{"formula": "Cs3NaPt2(CN)8·3H2O", "sg": "C2/c, #15", "case": "(010) facet, top layer Cs (out of CsH2), then Pt2C8N6, 2 N, 2 H (out of CsH2) and 4 H", "xc": "r²SCAN+rVV10", "Δz of surface Cs (positive away from the slab center) [angstrom]": -0.11}